When the (010) face of TaW₃ [Immm] (9.0 Å slab) is calculated with HSE06 (remark: doubtful: it includes the strain energy of another functional's geometry), the E_surf is 3.5 J m⁻².
We ran AM05 on TaAlCo₄ [F4̄3m] and found that its DOS near EF (about ±0.4 eV) is 1.273 states/eV per atom.
When P substituting for Si in La4SiAs2Se [P2/m] (1 in 4) is calculated with PBEsol (remark: doubtful: the average over energy may be far from the value at the Fermi level itself, and can even change the other way), the DOS near EF (about ±0.4 eV) is 0.286 states/eV per atom.
When HfSi2C3 [Imm2] is calculated with HSE06, the calculated Eg (direct) is 1.224 eV.
When a Pb_Tl center in a sheet of CaTlI₃ (on 1 of 6 sublattice sites) is calculated with HSE12, the conduction band minimum below the vacuum level is 2.7 eV.
When a Zn_Pt center (site 3 of 4) in Nb₂Pt₉Al [P4/mmm] (on 1 of 18 sublattice sites) is calculated with r2SCAN+D3(BJ), the energy of substitution is 1.1 eV.
When a neutral In vacancy (site 2 of 2) in Ti12PtIn3 [P4/mmm] (32-atom cell) is calculated with LDA, the DOS near EF (about ±0.4 eV) is 1.552 states/eV per atom.
When a Ga_Sn center in thallium tin trichloride (TlSnCl₃) [R3̄] (on 1 of 6 sublattice sites) is calculated with rVV10, the energy of substitution is 1.1 eV.
When a neutral V_Ta center in Ta₃Ni [Pm3̄n] (32-atom supercell) is calculated with HSE12, the DOS near EF (about ±0.4 eV) is 0.501 states/eV per atom.
When the (100) surface of HgZn2SSe2 [I-4m2] (4.0 Å film) is calculated with PBEsol, the calculated band gap is 1.6 eV.
We ran PBEsol on a neutral Cu vacancy (site 1 of 4) in PtPd2Cu9 [P4/mmm] (48-atom cell, from the pure elements) and found that its ΔEf is 1.5 eV.
We ran PBEsol on the (101̄0) face of FeCoSi [P6̄2m] (5.1 Å slab) and found that its DOS near EF (about ±0.2 eV) is 1.266 states/eV per atom, its spin polarization around the Fermi energy is -64.39 % and its largest local spin magnetic moment μ_spin is 2.330 Bohr magnetons.